clean NiSi(010) (Pnma setting, b the shortest axis), surface Ni atom (bonded to 4 Si, and to Cl of the adsorbate; 0.2 Å above the adsorbate-free surface's top heavy atom) beside intact adsorbed GaCl3, coverage 0.89 per nm² by RPBE ΔSCF on r²SCAN+rVV10 geometries (remark: its lab check passed, but had no case like this; the thin slab distorts; the surface is metastable, as it has a lower form; partly dissociated, with a bond stretched by over 18%; at best metastable, as a reacted form is lower) => core-level Ni 2p3/2 binding-energy shift (relative to the substrate's own line) -0.81 eV